We ran r²SCAN+D4 on trigonal Te ([1-100] axis strained uniaxially by -0.5%) and found that its strain energy per atom is 0.068 meV per atom and its stress along the uniaxial loading direction (positive for tension) is -0.094 GPa.

We ran SevenNet-l3i5 (machine-learned potential) on hexagonal VNbC2 (space group #187) and found that its volume is 12.3 Å³ per atom.

We ran r2SCAN on hexagonal Ni2In (space group #194) (pressurized to 3 GPa) and found that its relative change in volume ΔV/V0 is -1.823 %.

When tetragonal Sr3HfTi2O9 (space group #123) ([001] axis strained uniaxially by -1.2%) is calculated with r2SCAN (remark: doubtful), the hole effective mass (harmonic mean over directions) is 1.244 m₀.